AlN(10-10), with one OH on each top Al and one H on each top N, etch step *Al + *OH + HBr(g) → *Al-Br + H2O(g) (HBr turning OH into H2O), 0.93 nm² cell
functional: r²SCAN+rVV10
remark: the saddle covers only a later part of the step; the surface is metastable, as it has a lower form; charges from the smooth valence density
Bader charge of the reacting Al atom at the transition state: 2.40 e
Bader charge of the reacting O atom at the transition state: -1.39 e
Bader charge of the reacting Br atom at the transition state: -0.77 e
Bader charge of the reacting H atom at the transition state: 0.65 e

*CHNH2 → *CNH2 + *H on the Al/Ni-terminated NiAl(110) facet
functional: harmonic transition-state theory on rev-vdW-DF2
remark: this method missed its lab check on barriers
log10 of the forward rate constant in s⁻¹ (200 °C): 6.0
log10 of the forward rate constant in s⁻¹ (300 °C): 7.5
log10 of the forward rate constant in s⁻¹ (400 °C): 8.5
log10 of the backward rate constant in s⁻¹ (300 °C, per site at unit coverages): 6.3

Al3Sc (Pm-3m), Rh on Sc's site
functional: r2SCAN
Bader charge of Rh: -2.92 e
magnetic moment of Rh: 0.0 μB
relaxation volume: -3.7 Å³
shortest Rh-Al distance: 2.47 Å

gas-phase dissociative electron attachment e⁻ + Mo(iPr)Cl5 → MoCl5⁻ + iPr
functional: ωB97M-V//ωB97X-D3(BJ)
remark: not checked against measurements
thermochemical threshold energy at 0 K: -3.94 eV

amorphous Al2O3 between TiN(001) electrodes, Al atom (bonded to 4 O at 1.73 to 1.80 Å; 2.7 Å into the amorphous Al2O3 from the electrode's outer plane) in a stack
functional: r²SCAN ΔSCF
remark: atoms' shifts narrowly missed their lab check; one small model of the interface; the stack has a lower, rebuilt form; the shift's zero is unsure by a few tenths of an eV; the frozen core made Al's shifts 12% off in test molecules
core-level Al 2p binding-energy shift (relative to the mean line 3 to 5.5 Å from the metal in the amorphous Al2O3): -0.85 eV

polar orthorhombic (Pca21) Hf0.5Zr0.5O2 with Ga on 6.25% of the cation sites and compensating vacancies on 1.56% of the O sites, (001) film at -3% biaxial strain, one quasi-random Hf15Zr15Ga2O63 cell, uniform polarization reversal with the polar and spacer layers swapping roles
functional: LDA
remark: the same calculation in r2SCAN+rVV10 missed its lab check; real films switch at far lower fields
intrinsic coercive field from the path's steepest slope (forward): 10.0 MV/cm
intrinsic coercive field from the path's steepest slope (backward): 6.1 MV/cm

4H-SiC (P63mc), tantalum substitutional on silicon, 4H polytype, quasicubic silicon site, +1 charge state, without phonon-electron scattering, orientational average
functional: r²SCAN + T-matrix and Boltzmann transport
remark: this method missed its lab check on dopants that give free carriers; the defect's scattering is probably a little low
lattice thermal conductivity at 300 K (1e17 defects/cm³): 421 W/(m K)
lattice thermal conductivity at 300 K (1e18 defects/cm³): 382 W/(m K)
lattice thermal conductivity at 300 K (1e19 defects/cm³): 283 W/(m K)
lattice thermal conductivity at 300 K (1e20 defects/cm³): 133 W/(m K)

m-Hf0.5Zr0.5O2 (110) slab in vacuum (P21/c, 8 cation layers), interleaved Hf and Zr planes, each face modified by 1 replacement(s) of one O with 2 F per 38 Å² cell
functional: r²SCAN+rVV10
remark: not checked against measurements
mean cation Bader charge in cation layer 1 (counted from the face with the higher vacuum level): 2.66 e
mean cation Bader charge in cation layer 2 (counted from the face with the higher vacuum level): 2.67 e
mean cation Bader charge in cation layer 3 (counted from the face with the higher vacuum level): 2.66 e
mean cation Bader charge in cation layer 4 (counted from the face with the higher vacuum level): 2.66 e
mean cation Bader charge in cation layer 5 (counted from the face with the higher vacuum level): 2.66 e
mean cation Bader charge in cation layer 6 (counted from the face with the higher vacuum level): 2.66 e

a-GaZnO (Ga:Zn = 2:1), Ga atom (neighbours O at 1.87, 1.88 and 1.88 Å; H at 1.66 Å; nearest metal Zn at 2.90 Å; 1.66 Å from the defect) at an O vacancy holding one H (charge 0; as H on metal; the missing O was bonded to 2 Ga and 1 Zn; nearest metals Ga at 1.7 Å, Ga at 2.1 Å, Zn at 2.2 Å, Ga at 3.1 Å and Ga at 3.3 Å)
functional: r2SCAN
remark: not checked against measurements; a learned potential made the glass; it may ionize in a larger cell; this method's Ga and In couplings were 30 to 70% too small in two measured radicals; the isotropic part lacks core polarization; this form is never the stable one in HSE06
isotropic ⁶⁹Ga hyperfine coupling: -49.7 MHz
principal ⁶⁹Ga hyperfine value (smallest in size): -42.7 MHz
principal ⁶⁹Ga hyperfine value (middle in size): -52.4 MHz
principal ⁶⁹Ga hyperfine value (largest in size): -54.0 MHz

hydroxylated (001) surface of monoclinic HfO2 with 7.6 bridging OH groups per nm², band of the bend of OH bonded to three Hf (mixed with the bend of OH bonded to two Hf; antisymmetric Hf-O stretch of O bonded to three Hf; the lower in wavenumber of 2 such; one mode per cell) at the reacting site after the step O-H* + HfCl4 → O-HfCl3* + HCl, slab model with a cell area of 1.1 nm²
functional: r²SCAN+rVV10
remark: the product may have lower forms; less sure, as it couples to atoms that were held
share of the named motion in the band: 29 %

quartz (SiO2) (P3221), carbon-gallium pair (C(Si)–Ga(Si)), charge -1, atom: Ga with 4 O at 1.81 to 1.85 Å, part of the defect
functional: PBEsol ΔSCF on r²SCAN geometries
remark: such values missed their lab check, which had only other elements
core-level Ga 2p binding-energy shift (relative to Ga on Si's site at charge -1): 0.31 eV

Ni3Si (Pm-3m), interstitial oxygen diffusion
functional: PBEsol + harmonic transition-state theory on rescaled r²SCAN geometries and vibrations
remark: not checked against measurements
log10 of the diffusivity in m²/s (100 °C): -15.2
log10 of the diffusivity in m²/s (400 °C): -11.2
log10 of the diffusivity in m²/s (800 °C): -9.4
activation energy of diffusion (Arrhenius slope at 400 °C): 0.67 eV
log10 of the diffusion prefactor D0 in m²/s (400 °C): -6.2

ZnInGaO4 (R3m), Ba on In's site
functional: HSE06
remark: not checked against measurements
zero phonon line (electron capture at charge 0): 2.72 eV
relaxation energy (electron capture at charge 0): 0.86 eV
mean phonon energy (electron capture at charge 0): 44 meV
lower bound on the Huang Rhys factor (electron capture at charge 0): 19.6
classical barrier to nonradiative capture (electron capture at charge 0): 1.01 eV
emission peak if radiative (electron capture at charge 0): 1.86 eV

Br atom elimination from SnH2Br2 upon gas-phase electron capture to leave the SnH2Br⁻ anion
functional: ωB97M-V//ωB97X-D3(BJ)
remark: not checked against measurements
thermochemical threshold energy at 0 K: 0.64 eV

thermal-mode ALD of CoAl, step 1 CoH(PF3)4, step 2 AlI3, step 3 H2, on the CoAl(110) growth surface with both Al and Co in the terminating layer, doses: 10 Pa for 2 s then 100 Pa for 10 s then 100 Pa for 10 s, with 5 s purges
functional: a mean-field microkinetic model on rev-vdW-DF2 (worse than guessing on published processes)
remark: this model missed its lab check; growth from the precursor alone may be false; no growth of CoAl, with solid AlF3 favoured; that may be false, as this functional puts deposition too far uphill
net Al growth per cycle (100 °C): 0.00 atoms/nm²
net Co growth per cycle (100 °C): 0.00 atoms/nm²

the reaction NH3* → NH2* + H* on Mo(110) precovered with 10.7 O per nm², 1.12 nm² cell
functional: rev-vdW-DF2
remark: the layer has a lower arrangement that the search missed; the barrier may be too high, as the path starts above the reactants' lowest state
N-H distance in the transition state (breaking bond): 1.40 Å
magnitude of the transition state's imaginary frequency (rigid slab): 1283 cm-1
net Bader charge on the adsorbate in the transition state: -0.20 e
zero-point correction to the forward barrier: -0.16 eV

As_Si substitutional defect at the (101) twin boundary in MnP-type NiSi, solute concentration at the boundary of 1 atom/1.01 nm²
functional: RPBE
remark: not checked against measurements; the fracture surfaces are metastable
Rice-Wang change in the work of separation per solute atom (negative if embrittling) (solute left where the cleavage finds it): -1.01 eV

the gas-phase ion-pair formation e⁻ + AlCl2(NHMe) → AlCl(NHMe)⁺ + Cl⁻ + e⁻
functional: r²SCAN-D4//ωB97X-D3(BJ)
remark: not checked against measurements
thermochemical threshold energy at 0 K: 8.76 eV

monoclinic Ga2O3, migration of the Ge(Ga)–Va(Ga) pair, path: the lowest for long-range travel along one line, charge -2
functional: r2SCAN
remark: not checked against measurements
migration barrier: 2.87 eV
migration volume (positive if pressure raises the barrier): -2.7 Å³
slope of the migration barrier with tensile biaxial strain in the (001) plane: -30 meV/%
slope of the migration barrier with tensile strain under uniaxial stress along [100]: 104 meV/%

Si(111) with every top Si atom bearing a single H, etch step (*Si)3SiH + Br2(g) → (*Si)2SiHBr + *SiBr (Br2 breaking the Si-Si back bond), in-plane supercell area: 1.15 nm2
functional: HSE06-D3(BJ)//r²SCAN+rVV10
remark: r2SCAN+rVV10 missed its lab check on barriers; a lower path may exist
activation barrier (from the adsorbed state): 1.04 eV
transition-state energy (relative to the separated reactants): 0.68 eV
overall barrier (largest rise from any state to a later one): 1.04 eV

zinc-blende SiGe (F-43m), C on Si's site next to interstitial H, an ordered alloy, charge 0, spin 1/2, about C3v symmetry, nucleus: C with 1 H at 1.11 Å and 3 Ge at 2.05 Å, part of the defect, 3.27 Å from the atom with the most spin
functional: DD-PBE0 on HSE06 geometries
isotropic ¹³C hyperfine coupling a: 102 MHz
axial ¹³C hyperfine coupling b (A∥ = a + 2b): 5.35 MHz
net spin on the atom (in its Voronoi cell): 0.055 electrons

clean Cu(111) surface, trihydrido(trimethylamine)aluminium adsorbed, 0.88 nm² periodic slab model
functional: r²SCAN+rVV10
molecular adsorption energy (negative if bound): -1.93 eV

bare W(110) surface, ordered monolayer of the amine C12H27N (R-NH2 → RNH2*, R = dodecyl)
functional: optB88-vdW on rev-vdW-DF2 geometries
remark: this kind of calculation missed its lab check
packing density with the lowest energy per molecule (out of 3.54, 4.04 and 4.72): 3.54 molecules/nm²

the gas-phase reaction MoO2F2 + SiH4 → MoO2HF + SiH3F
functional: ωB97M(2)//PBE0-D3(BJ)
remark: not checked against measurements
activation enthalpy at 298 K (one step, from separated reactants): 64.5 kJ/mol